We ran r2SCAN+rVV10 on perovskite BaTiO3:Na,F (1 Na_Ba + 1 F_O per 8 f.u.) (lowest-energy configuration found, zero stress, space group P1) (remark: not checked against measurements; functionals give different space groups) and found that its effective coordination number of Na is 10.0, its greatest distance of any Na atom from its ideal site is 0.34 Å, its mean titanium–ligand distance is 1.943 Å, its shortest Ti–ligand distance is 1.818 Å, its effective coordination number of Ti is 5.1 and its greatest distance of any Ti atom from its ideal site is 0.24 Å.